Simulation summary

At the revTPSS level, nickel digermanide [Cmce, orthorhombic] shows a calculated band gap E$_{g}$ of 0.00 eV. At the rSCAN level, tetragonal WSi2 [I4/mmm] shows a density of states within about 0.2 eV of the Fermi energy of 0.073 states/eV per atom. At the GFN1-xTB (tight binding) level, W3MoS4Se4 [Pm] (+1.5% uniaxial strain along [010]) shows an atomic volume of 18.2 Å³ per atom. According to DFT-LDA, In$_{7}$GaAs$_{8}$ [Pm, monoclinic] (under biaxial strain of -0.75% in the (001) plane) has a distance from In to its farthest first-shell neighbor of 2.637 Å and an out-of-plane strain normal to (001) of 0.468 %. According to SevenNet-0 (machine-learned potential), WVO$_{4}$ [Cmmm, orthorhombic] (remark: doubtful: it relaxed to a cell whose proportions differ from the given one's by over 8%) has a B$_{0}$ of 183 GPa. According to PET-OMat-S (machine-learned potential), AlB$_{5}$P$_{6}$ [Cm, monoclinic] (+1.6% [100] uniaxial strain) has a strain energy per atom of 2.656 meV/atom and a σ$_{uniaxial}$ (tensile > 0) of 4.054 GPa. According to PET-MAD-S 1.6 (machine-learned potential), InGa$_{3}$Al$_{2}$N$_{6}$ [Cm, monoclinic] (under biaxial strain of +1% in the (001) plane) has a strain energy per atom of 2.438 meV/atom and a mean in-plane normal stress in the tension-positive convention of 3.343 GPa. At the GGA-PBEsol level, Ru$_{3}$Co$_{2}$NiAl$_{6}$ [Cmmm, orthorhombic] shows an atomic volume of 12.4 Å³ per atom. According to HSE, a sheet of VReS4 (+3% uniaxial strain along a shortest lattice vector) has a calculated smallest direct gap of 1.715 eV. At the DFT-LDA level, Au6HgSn [R-3m] (remark: doubtful: it includes the strain energy of another functional's geometry) shows an enthalpy of formation of 0.01 eV atom⁻¹. According to GGA-PBEsol, columbite titanium dioxide (-1% [010] uniaxial strain) has a direction-averaged hole mass m$_{h}$ (harmonic mean) of 2.056 mₑ, a strain energy per atom of 0.725 meV/atom and a σ$_{uniaxial}$ (tensile > 0) of -2.166 GPa. In experiments on unstrained TiO2 (anatase, I41/amd), the hole mass is 0.8 m_e. At the GGA-PBE level, Ti4WC5 [R-3m] shows a lattice constant a of 3.065 Å, a c lattice constant of 37.72 Å, a crystallographic density D$_{x}$ of 7.068 g/cm^3, an average distance from each atom to its closest neighbor of 2.164 Å, a shortest W–neighbor distance in the first coordination shell of 2.174 Å and a distance from W to its farthest first-shell neighbor of 2.174 Å.